First-principles data

Within DFT (r2SCAN), the (100) facet of Pr$_4$MgNi (space group F$\bar{4}$3m) (spin-paired calculation) is found to have a surface energy of 0.94 J/m². The (01$\bar{1}$1) facet of Hf$_2$N$_2$S (space group P$\bar{3}$m1) was studied in r2SCAN+rVV10, where its surface energy equals 1.39 J/m². Within DFT (r2SCAN), the (111) facet of Si-I is found to have a surface energy of 1.77 J/m². In the lab, it shows a surface energy of 1.24 J/m² ((111) face, at low temperature). The (110) surface of LuRh (space group Pm-3m) was studied in r2SCAN+rVV10, where its surface energy equals 1.88 J/m². Within r2SCAN+rVV10, the (01$\bar{1}$8) facet of CdCl2-type CdBr$_2$ is found to have a surface energy of 0.25 J/m². Within DFT (PBE), the (001) surface of Ba2Mo3ReP4 (space group P42/mcm) is found to have a surface energy of 0.60 J/m². The (11$\bar{2}$) facet of LaP$_2$ (space group P2$_1$/c) was studied in r2SCAN+rVV10, where its surface energy equals 0.92 J/m². Within DFT (r2SCAN), the (010) surface of Cu2SnO3 (space group C2/m) (remark: perhaps lowered by a distortion) is found to have a surface energy of 0.60 J/m². Within DFT (r2SCAN), the (10$\bar{1}$0) facet of CaZnSi (space group P$\bar{6}$m2) is found to have a surface energy of 1.13 J/m². The (103) facet of LiSrSF (space group P4/nmm) was studied in DFT (r2SCAN), where its surface energy equals 0.76 J/m². Within DFT (r2SCAN), the (001) facet of PrFeSi$_2$ (space group P2$_1$/m) is found to have a surface energy of 1.38 J/m². The (211) facet of CsCl-type RhIn was studied in r2SCAN+rVV10, where its surface energy equals 1.72 J/m². The (112) surface of CaAu2 (space group I4/mmm) was studied in r2SCAN+rVV10, where its surface energy equals 0.97 J/m². The (110) facet of ThN$_2$H$_2$ (space group Pa$\bar{3}$) was studied in r2SCAN+rVV10 (remark: perhaps lowered by a distortion), where its surface energy equals 0.90 J/m². The (001) facet of SrSnS$_3$ (space group Pnma) was studied in r2SCAN+rVV10, where its surface energy equals 0.58 J/m². Within r2SCAN+rVV10, the (111) facet of LiNiIn$_2$ (space group Fm$\bar{3}$m) (spin-paired calculation) is found to have a surface energy of 1.04 J/m². The (0001) facet of SrAlSiH (space group P3m1) was studied in r2SCAN+rVV10 (remark: may be polar), where its surface energy equals 0.93 J/m². The (010) facet of WP$_2$ (space group Cmc2$_1$) was studied in DFT (PBE), where its surface energy equals 1.41 J/m². The (112) facet of BiOBr$_2$ (space group I4/mmm) was studied in r2SCAN+rVV10, where its surface energy equals 0.36 J/m². Within DFT (PBE), the (101) surface of LiNi2P2 (space group I4/mmm) (no spin) is found to have a surface energy of 0.82 J/m². The (10$\bar{1}$1) facet of Zr$_5$Ir$_3$Si (space group P6$_3$/mcm) was studied in DFT (r2SCAN), where its surface energy equals 1.57 J/m². The (111) surface of Lu2Ni2In (space group Cmmm) (no spin) was studied in r2SCAN+rVV10, where its surface energy equals 1.55 J/m². Within DFT (r2SCAN), the (110) facet of cubic perovskite BaPaO$_3$ is found to have a surface energy of 0.63 J/m². Within r2SCAN+rVV10, the (111) facet of LuNi$_4$Cd (space group F$\bar{4}$3m) (spin-paired calculation) is found to have a surface energy of 2.24 J/m². Within r2SCAN+rVV10, the (0001) facet of YZr$_2$Po$_3$Te$_3$ (space group P$\bar{3}$1m) is found to have a surface energy of 0.18 J/m². The (001) facet of CaLaSi$_2$ (space group Pmmn) (alternative slab cut) was studied in DFT (r2SCAN), where its surface energy equals 0.70 J/m². Within DFT (r2SCAN), the (111) facet of fluorite-type MgF$_2$ (space group Fm$\bar{3}$m) is found to have a surface energy of 0.46 J/m². Within DFT (PBE), the (310) facet of Zr$_2$Ir (space group I4/mcm) is found to have a surface energy of 1.80 J/m². Within DFT (PBE), the (111) facet of B2 ScRh is found to have a surface energy of 1.81 J/m². The (112) surface of LaAgSi (space group I41md) was studied in r2SCAN+rVV10, where its surface energy equals 1.12 J/m². Within DFT (PBE), the (110) facet of B2 ThTe is found to have a surface energy of 0.85 J/m². The (10$\bar{1}$3) facet of TiRe$_4$OsN$_2$ (space group P$\bar{6}$m2) was studied in DFT (r2SCAN), where its surface energy equals 3.35 J/m².